Me2NNH2 adsorbed on hydroxylated α-Al2O3(0001), with 15.3 bridging OH per nm², coverage 0.73 × 10¹⁴ cm⁻², molecular state by r2SCAN+rVV10 => E$_{def}$(surface) 0.08 eV, adsorbate contribution to the deformation energy 0.02 eV, interaction energy of the deformed adsorbate and surface -0.96 eV, change in nonlocal dispersion energy on adsorption -0.28 eV